Simulation summary

formula; symmetry; functional; cell volume per atom [Å^3/atom]
ClO2; P-1; r²SCAN+D4; 17.0